1. SiC (P63mc), interstitial N at the threading edge (a-type) dislocation, 4H polytype, Burgers vector 1/3⟨11-20⟩, line along [0001], glide plane (1-100), lowest core structure found, one defect per 10.1 Å of line: DFT (r2SCAN) (remark: this method missed its lab check in Si; the clean core has a lower form, which was corrected for; may not be converged with the cell's size; a better reconstructed core would probably bind less) Eb to the dislocation (Eb > 0 attractive), EF − E_VBM = 0.69 eV 7.10 eV, Eb to the dislocation (Eb > 0 attractive), EF − E_VBM = 1.38 eV 7.10 eV
2. InP (F-43m), As on In's site at the In core of the 30° Shockley partial, Burgers vector 1/6⟨112⟩, line along ⟨110⟩, glide plane (111), core structure: glide set, with its core atoms paired along the line, one defect per 16.7 Å of line: dielectric-dependent r2SCAN hybrid on r2SCAN geometries (remark: the same calculation in r2SCAN missed its lab check in Si; includes the potential of a charged line, which depends on the cell) Eb to the dislocation, attraction positive, EF − E_VBM = 65% of Eg, q = +2 at the core and +1 in the bulk 1.67 eV
3. GaAs (F-43m), S on As's site at the Ga core of the Frank partial of vacancy type, Burgers vector b = 1/3⟨111⟩, dislocation line ∥ ⟨110⟩, stacking fault plane (111), most stable core found, defect spacing along the line 16.0 Å: DFT (r2SCAN) (remark: this method missed its lab check in Si; includes the potential of a charged line, which depends on the cell) defect–dislocation interaction energy at defect charge q = +1, with attraction counted as positive 0.45 eV
4. Nb (Im-3m), Au on Nb's site at the 1/2⟨111⟩ edge dislocation, b = 1/2⟨111⟩, line direction ⟨112⟩, slip plane (110), defect spacing of 8.0 Å along the line: r2SCAN on PBEsol geometries (remark: this method missed its lab check in other metals; only the best place tried, as it's hardly bound or is repelled) dislocation binding energy Eb (Eb > 0 means attraction) 0.00 eV
5. ZnO (P63mc), Hg on Zn's site at the threading screw (c-type) dislocation, b = [0001], line direction [0001], lowest-energy core found, one defect every 10.4 Å along the line: HSE06 on r2SCAN geometries (remark: the same calculation in r2SCAN missed its lab check in Si) defect–dislocation interaction energy at defect charge q = 0, with attraction counted as positive 1.23 eV
6. C (Fd-3m), interstitial Na at the 30° Shockley partial, Burgers vector 1/6⟨112⟩, line along ⟨110⟩, glide plane (111), core structure: glide set, with its core atoms paired along the line, one defect per 10.1 Å of line: HSE06 on r2SCAN geometries (remark: the same calculation in r2SCAN missed its lab check in Si) defect–dislocation interaction energy at defect charge q = +1, with attraction counted as positive 9.17 eV, defect–dislocation interaction energy at defect charge q = 0, with attraction counted as positive 9.55 eV, defect–dislocation interaction energy at defect charge q = -1, with attraction counted as positive 9.82 eV
7. AlSb (F-43m), S on Sb's site at the Al core of the 30° Shockley partial, Burgers vector 1/6⟨112⟩, line along ⟨110⟩, glide plane (111), core structure: glide set, with its core atoms paired along the line, one defect per 17.5 Å of line: dielectric-dependent r2SCAN hybrid on r2SCAN geometries (remark: the same calculation in r2SCAN missed its lab check in Si; includes the potential of a charged line, which depends on the cell) defect–dislocation interaction energy at defect charge q = +1, with attraction counted as positive 0.62 eV
8. CdTe (F-43m), Na on Cd's site at the Cd core of the 30° Shockley partial, Burgers vector 1/6⟨112⟩, line along ⟨110⟩, glide plane (111), core structure: glide set, unreconstructed, one defect per 18.5 Å of line: HSE06 on r2SCAN geometries (remark: the same calculation in r2SCAN missed its lab check in Si; includes the potential of a charged line, which depends on the cell) defect–dislocation interaction energy at defect charge q = -1, with attraction counted as positive 0.65 eV